First-principles data

LAK on r2SCAN geometries gives a Ga atom (bonded to 5 O at 1.88 to 1.99 Å) in amorphous multicomponent oxide with In, Ga and Zn cations in a mole ratio of 2:2:1 (quenched structure 5, no defects) (remark: such values missed their lab check; a learned potential made the glass; the sign means little, as η is near 1) a quadrupole coupling C_Q of ⁷¹Ga of -16.8 MHz. LAK on r2SCAN geometries gives a Ga atom (bonded to 5 O at 1.83 to 2.03 Å) in amorphous In-Ga-O with In:Ga = 2:1 (quenched structure 1, no defects) (remark: such values missed their lab check; a learned potential made the glass) a quadrupole coupling C_Q of ⁷¹Ga of 6.6 MHz. DFT (r2SCAN) predicts that a Ga atom (bonded to 4 O at 1.83 to 1.93 Å) in amorphous InGaZnO<sub>4</sub> (a-InGaZnO<sub>4</sub>) (quenched structure 6, no defects) (remark: such values missed their lab check; a learned potential made the glass) has a quadrupole coupling C_Q of ⁷¹Ga of 17.6 MHz and a field-gradient asymmetry η of 0.79. DFT (r2SCAN) predicts that a Ga atom (bonded to 4 O; 3.60 Å from the defect) at an O vacancy (charge 0; the missing O was bonded to 3 Ga; nearest metals Ga at 1.5 Å, Ga at 1.6 Å, Ga at 2.5 Å, Ga at 3.3 Å and Ga at 3.3 Å) in amorphous Ga<sub>2</sub>O<sub>3</sub> (a-Ga<sub>2</sub>O<sub>3</sub>) (remark: such values missed their lab check; a learned potential made the glass) has a quadrupole coupling C_Q of ⁷¹Ga of -21.7 MHz and a field-gradient asymmetry η of 0.74. DFT (r2SCAN) gives a Ga atom (bonded to 5 O; 2.72 Å from the defect) at an O vacancy (charge 0; the missing O was bonded to 1 Ga and 3 Zn; nearest metals Zn at 1.5 Å, Zn at 1.6 Å, Zn at 1.6 Å, Ga at 2.7 Å and In at 3.5 Å) in amorphous multicomponent oxide with In, Ga and Zn cations in a mole ratio of 1:2:1 (remark: such values missed their lab check; a learned potential made the glass) a quadrupole coupling C_Q of ⁷¹Ga of 25.2 MHz and a field-gradient asymmetry η of 0.74. LAK on r2SCAN geometries gives a Ga atom (bonded to 4 O; 3.99 Å from the defect) at interstitial H (charge -1; as H on metal; nearest metals Zn at 1.6 Å, Zn at 1.7 Å, Zn at 2.9 Å, Ga at 3.2 Å and In at 3.5 Å) in amorphous multicomponent oxide with In, Ga and Zn cations in a mole ratio of 1:1:4 (remark: such values missed their lab check; a learned potential made the glass; usually not the lowest form at this charge; includes a lasting rearrangement of the glass) a quadrupole coupling C_Q of ⁷¹Ga of -17.9 MHz. HSE06 on r2SCAN geometries gives a Ga atom (bonded to 5 O; 3.35 Å from the defect) at an O vacancy holding two H (charge +2; as one H on metal and a hydroxyl; the missing O was bonded to 2 In and 2 Ga; nearest metals Ga at 1.8 Å, Ga at 2.2 Å, In at 2.4 Å, In at 2.5 Å and Zn at 3.5 Å) in amorphous multicomponent oxide with In, Ga and Zn cations in a mole ratio of 4:2:3 (remark: such values missed their lab check; a learned potential made the glass) a quadrupole coupling C_Q of ⁷¹Ga of -18.0 MHz. HSE06 on r2SCAN geometries gives a Ga atom (bonded to 4 O; 3.09 Å from the defect) at interstitial H (charge -1; as H on metal; nearest metals In at 1.8 Å, Ga at 2.1 Å, Ga at 3.1 Å, Ga at 3.4 Å and Ga at 3.7 Å) in amorphous In-Ga-O with In:Ga = 1:2 (remark: such values missed their lab check; a learned potential made the glass; usually not the lowest form at this charge) a quadrupole coupling C_Q of ⁷¹Ga of -22.7 MHz.